Calculated properties

* vacuum-separated Hf0.5Zr0.5O2 (001) slab containing 4 cation planes and constructed from the non-centrosymmetric orthorhombic structure (space group Pca2_1), polar axis c, Hf and Zr in alternate planes, with 2 H2O taken up on each face per 26 Å² cell, faces named by its polarization as cut: r2SCAN+rVV10 (remark: this method missed its lab check; the film left that phase as it relaxed, and what it became depends on the search; rough, as the bare film leaves this phase) reaction energy per H2O taken up by the bare film (negative if exothermic) -1.597 eV
* T-phase (P42/nmc) HfO2 (110) film with 6 layers of metal ions and vacuum on both sides, indexed on a 3.6 × 3.6 × 5.2 Å cell, with 1 × (O replaced by NH) on each face per 26 Å² cell: HSE06 on r2SCAN+rVV10 geometries (remark: not checked against measurements; the film left that phase as it relaxed, and what it became depends on the search; the bare film was held to its symmetry) E_sub per O replaced by NH (referenced to the clean slab, NH3 consumed, H2O formed, negative if favored) 0.017 eV
* vacuum-separated ZrO2 (011) slab containing 8 cation planes and constructed from the non-centrosymmetric orthorhombic structure (space group Pca2_1), polar axis c, at +1.5% biaxial strain, with 1 × (OH⁻ added on the positive face and H⁺ added on the negative face) per 39 Å² cell: r2SCAN on r2SCAN+rVV10 geometries (remark: not checked against measurements; rough, as the bare film leaves this phase) H2O adsorption energy per pair of charges placed on the faces, relative to the clean slab (negative if exothermic) -0.844 eV